DFT results

DFT-LDA run on SrSi (strontium monosilicide) (Cmcm) (remark: doubtful) finished: Fermi velocity averaged over the Fermi surface = 3.524 10⁵ m/s
DFT-LDA run on hcp magnesium (remark: doubtful) finished: Fermi velocity averaged over the Fermi surface = 9.387 10⁵ m/s
GGA-PBE run on LiAg intermetallic (Pm-3m), lattice parameters set to ScAg values (remark: doubtful) finished: Fermi velocity averaged over the Fermi surface = 8.973 10⁵ m/s
r²SCAN run on L12 Pd3Ti, +1.6% strain along [001], no Poisson relaxation finished: Fermi velocity averaged over the Fermi surface = 2.642 10⁵ m/s, free-carrier plasma energy averaged over all directions = 2.650 eV, intraband plasma energy for polarisation parallel to the basal plane = 2.634 eV, free-carrier plasma energy in the c direction = 2.680 eV, bulk resistivity × MFP, directional mean = 31.51 10⁻¹⁶ Ω m², in-plane ρλ product = 31.33 10⁻¹⁶ Ω m²
PW91 run on alpha-zirconium (remark: doubtful) finished: Fermi velocity averaged over the Fermi surface = 2.893 10⁵ m/s
rev-vdW-DF2 run on alpha′-InAg3, at 2.5 GPa finished: Fermi velocity averaged over the Fermi surface = 12.53 10⁵ m/s
WC run on ZnPt intermetallic (Pm-3m) (remark: doubtful) finished: Fermi velocity averaged over the Fermi surface = 6.226 10⁵ m/s
DFT-LDA run on HfBr2 (hafnium dibromide) (Fm-3m) (remark: doubtful) finished: Fermi velocity averaged over the Fermi surface = 2.105 10⁵ m/s
SCAN run on ZrAl2 (zirconium dialuminide) (P6/mmm) finished: Fermi velocity averaged over the Fermi surface = 6.660 10⁵ m/s
GGA-PBE run on ZrNbMo2 intermetallic (Fm-3m) finished: Fermi velocity averaged over the Fermi surface = 5.546 10⁵ m/s
optB88-vdW run on RhIn3 intermetallic (Pm-3m) finished: Fermi velocity averaged over the Fermi surface = 4.779 10⁵ m/s
GGA-PBEsol run on TaMo3 (P4/mmm) finished: Fermi velocity averaged over the Fermi surface = 6.817 10⁵ m/s, modulus of rigidity (Hill average) = 116.4 GPa, Hill Young's modulus E_H = 304.5 GPa, elastic constant C11 = 464.4 GPa, elastic constant C12 = 165.6 GPa, elastic constant C13 = 164.3 GPa
GGA-PBE run on beta1-trinickel silicide, at 3 GPa finished: Fermi velocity averaged over the Fermi surface = 1.674 10⁵ m/s
r²SCAN run on AgCuAl2 (P3m1) finished: Fermi velocity averaged over the Fermi surface = 8.719 10⁵ m/s, modulus of rigidity (Hill average) = 33.23 GPa, Hill Young's modulus E_H = 90.45 GPa, elastic constant C11 = 153.5 GPa, elastic constant C12 = 86.36 GPa, elastic constant C13 = 74.73 GPa
GGA-PBE run on L12 Ni3Ge (Pm-3m), at 8 GPa finished: Fermi velocity averaged over the Fermi surface = 1.684 10⁵ m/s
GGA-PBE run on TaNbAg2 intermetallic (P4/mmm) finished: Fermi velocity averaged over the Fermi surface = 4.729 10⁵ m/s
GGA-PBE run on L11 CuPt, at 5 GPa finished: Fermi velocity averaged over the Fermi surface = 7.747 10⁵ m/s, free-carrier plasma energy averaged over all directions = 7.199 eV, intraband plasma energy for polarisation parallel to the basal plane = 8.055 eV, bulk resistivity × MFP, directional mean = 7.958 10⁻¹⁶ Ω m², in-plane ρλ product = 6.489 10⁻¹⁶ Ω m², product of resistivity and electron mean free path along the c direction = 14.55 10⁻¹⁶ Ω m²
GGA-PBEsol run on NbC (niobium monocarbide) (P63/mmc), lattice parameters set to NbN values (remark: doubtful) finished: Fermi velocity averaged over the Fermi surface = 4.427 10⁵ m/s
AM05 run on epsilon-titanium hydride, at 6 GPa (remark: doubtful) finished: Fermi velocity averaged over the Fermi surface = 2.666 10⁵ m/s
GGA-PBEsol run on ZnIn2 intermetallic (Fm-3m) (remark: doubtful) finished: Fermi velocity averaged over the Fermi surface = 13.77 10⁵ m/s
r²SCAN run on β-CuPd, -1% uniaxial strain parallel to [110] finished: Fermi velocity averaged over the Fermi surface = 4.212 10⁵ m/s, free-carrier plasma energy averaged over all directions = 5.980 eV, bulk resistivity × MFP, directional mean = 9.967 10⁻¹⁶ Ω m², strain energy E_s = 0.536 meV/atom, uniaxial stress (tension positive) = -1.239 GPa
AM05 run on RhTe (rhodium monotelluride) (P63/mmc) (remark: doubtful) finished: Fermi velocity averaged over the Fermi surface = 4.736 10⁵ m/s
GGA-PBEsol run on CrB-type calcium monosilicide (Cmcm) (remark: doubtful) finished: Fermi velocity averaged over the Fermi surface = 3.463 10⁵ m/s
GGA-PBE run on WTiCN (P4/mmm) (remark: doubtful) finished: Fermi velocity averaged over the Fermi surface = 6.608 10⁵ m/s
GGA-PBE run on L10 CuNi finished: Fermi velocity averaged over the Fermi surface = 2.939 10⁵ m/s
optB88-vdW run on α-Ti (P63/mmc), at 3 GPa (remark: doubtful) finished: Fermi velocity averaged over the Fermi surface = 2.580 10⁵ m/s
DFT-LDA run on D022 vanadium trialuminide, at 6 GPa finished: Fermi velocity averaged over the Fermi surface = 2.221 10⁵ m/s
GGA-PBEsol run on PdAg intermetallic (P4/mmm), lattice parameters set to PdZn values finished: Fermi velocity averaged over the Fermi surface = 4.973 10⁵ m/s, elastic constant C11 = 305.6 GPa, elastic constant C12 = 265.8 GPa, elastic constant C13 = 317.6 GPa, elastic constant C33 = 279.3 GPa, elastic constant C44 = 178.8 GPa
LAK run on epsilon-HfH2 (I4/mmm) (remark: doubtful) finished: Fermi velocity averaged over the Fermi surface = 4.823 10⁵ m/s
WC run on hcp lanthanum (P63/mmc), at 8 GPa finished: Fermi velocity averaged over the Fermi surface = 4.592 10⁵ m/s
GGA-PBE run on CrB-type PbBa (Cmcm) (remark: doubtful) finished: Fermi velocity averaged over the Fermi surface = 3.847 10⁵ m/s
r²SCAN run on α-tantalum hemicarbide, +2% uniaxial strain parallel to [0001] (remark: doubtful) finished: Fermi velocity averaged over the Fermi surface = 4.381 10⁵ m/s